DFT results

Formula  Space group  Theory  Fermi-level density of states [per eV per atom]
tetragonal Mg2HfIn  P4/mmm  DFT-r2SCAN  0.40
tetragonal Ca2Au3Ga4Al  P-4m2  DFT-r2SCAN  0.39
monoclinic Y2Ru2Sn  C2/c  DFT-r2SCAN  0.28
orthorhombic MgFeIn4  Pmma  DFT-r2SCAN  0.34
cubic ZrTaW4  F-43m  DFT-r2SCAN  0.42
cubic Li2IrIn  F-43m  DFT-r2SCAN  0.29
YSc2Ru  Cmcm  DFT-r2SCAN  0.91
tetragonal Hf2Ga  I4/mcm  DFT-r2SCAN  0.83